a photovoltaic cell's simulation (drift-diffusion, with HSE06's gap and AMSET on r2SCAN's bands) gives HP-Bi2O3 a power conversion efficiency under 450 nm laser illumination of 43.2 %, a FF under 450 nm laser irradiation of 76 %, a short-circuit responsivity under a 450 nm laser of 272 mA/W and an open-circuit voltage under 450 nm laser illumination of 2.08 V.
the relaxation of a second structure type (r2SCAN) predicts that 3R-AgGaO2 has a DFT bandgap difference (chalcopyrite minus original structure) of -0.65 eV and a ΔV/V_0 (original phase → chalcopyrite) of 13.0 %.